formula, space group, system, theory, main component V_zz of the sodium EFG tensor [10²¹ V/m²], asymmetry parameter of the electric field gradient at the sodium site, quadrupole coupling constant C_Q of ²³Na [MHz], zero-field quadrupolar resonance frequency of ²³Na [MHz]
Na2C2O4, P-1, element: Na, r²SCAN, 0.93, 0.32, 2.34, 1.19